Calculations on Hf5SiN3 (P3m1) with r²SCAN yield a net magnetic moment μ of 0.00 μ_B/atom.

Calculations on ReAl (P4/nmm) with r²SCAN yield a net magnetic moment μ of 0.00 μ_B/atom.

Calculations on Ti2W3SbAs9 (C2/m) with r²SCAN yield a net magnetic moment μ of 0.00 μ_B/atom.

With r²SCAN+rVV10, we obtain for In2GaAlTe4 (P3m1) a net magnetic moment μ of 0.00 μ_B/atom.

Calculations on MgCoCrO4 (P4_122) with r²SCAN yield a net magnetic moment μ of 0.00 μ_B/atom.

With r²SCAN, we obtain for NaCaCuSiC6 (P3m1) a net magnetic moment μ of 0.00 μ_B/atom.

Calculations on BaNb2O3 (Cmcm) with r²SCAN yield a net magnetic moment μ of 0.00 μ_B/atom.

Calculations on Zr24Sn7RuO64 (P-43m) with r²SCAN yield a net magnetic moment μ of 0.00 μ_B/atom.